Q: What does GW (G0W0@r2SCAN) give for Ruddlesden–Popper Sr3Ti2O7 [I4/mmm]?
A: The calculated smallest valence-to-conduction band gap at the same k-point is 4.041 eV.

Q: What does DFT-r2SCAN give for KLiCdO2 [C2/m]?
A: The D_calc is 4.147 g/cm3, the nearest-neighbor distance averaged over all atoms is 2.160 Å, the unit cell dimension a is 11.49 Å, the b is 3.559 Å, the cell parameter along the c axis is 7.581 Å and the interaxial angle β in the conventional cell is 100.3 degrees.